| Formula | Space group | Theory | Heat of formation [eV/atom] |
|---|---|---|---|
| L10 NiFe | P4/mmm | DFT-PBE | -0.1 |
| SbTaF8 | P2/m | SevenNet-0+D3(BJ) (machine-learned potential) | -2.7 |